According to transition-state theory on ωB97M-V//r2SCAN+rVV10, the reaction [C6H5O3P]H* + Hf(NMe2)4 → [C6H5O3P]Hf(NMe2)3* + HNMe2 (Hf(NMe2)4 = tetrakis(dimethylamido)hafnium) at a full inhibitor layer of phenylphosphonic acid (bound by PhPO3H2 + OH* → PC6H5O3* + H* + H2O; 3.3 per nm²) on non-crystalline HfO₂ with 6.7 surface OH groups per square nanometer (1.19 nm² supercell, gas pressure 10 Pa) (remark: not checked against measurements; from a constrained structure, not a true saddle; one patch of a glass that a learned potential made; the separated products may be too high; the top may be a constrained point on the way into the layer; with estimated vibrations) has a log10 of the net rate per site in s⁻¹, ignoring competing reactions (150 °C) of -5.4, a log10 of the net rate per site in s⁻¹, ignoring competing reactions (250 °C) of -5.4 and a log10 of the net rate per site in s⁻¹, ignoring competing reactions (350 °C) of -5.4.